{"formula": "NbVSSe3", "sg": "P3m1", "xc": "DFT-LDA", "remark": "doubtful: it includes the strain energy of another functional's geometry", "E_form [eV atom⁻¹]": -0.87}
{"formula": "monoclinic ordered In0.75Al0.25P0.75As0.25", "sg": "#8", "case": "-1.2% biaxial strain in the (010) plane", "xc": "r2SCAN meta-GGA", "calculated smallest direct gap [eV]": 1.441}